Computed values

An O atom (bonded to 1 Ga and 2 Zn; 2.73 Å from the defect) at an O vacancy with one H 2.2 Å away (charge -1; as H on metal; the missing O was bonded to 2 In and 1 Zn; the metals nearest to the vacant site are Zn at 1.7 Å, In at 2.0 Å, In at 2.4 Å, Zn at 2.9 Å and Ga at 3.5 Å) in amorphous indium gallium zinc oxide with an atomic ratio of In:Ga:Zn = 2:1:2 was studied in HSE06 on r2SCAN geometries (remark: such values missed their lab check; a learned potential made the glass; metals trap two of the electrons, and in HSE06 such forms are almost never as stable as charge +1), where its ¹⁷O C_Q equals 4.04 MHz.